Calculated properties

formula, system, functional, remark, adsorption energy (negative if bound) [eV]
adsorbed CH4 on Al-terminated Al3Ta(110) carrying 17.9 pre-adsorbed Ta per nm², surface cell area 1.4 nm², r2SCAN+rVV10//rev-vdW-DF2, the same calculation in rev-vdW-DF2 missed its lab check on clean surfaces, -0.42
Ta(NtBu)(NEt2)3 adsorbed on bare GaAs(110), "non-dissociative adsorption, θ = 0.55 nm⁻²", HSE06-D3//r2SCAN+rVV10, the same calculation in r2SCAN+rVV10 missed its lab check, -1.78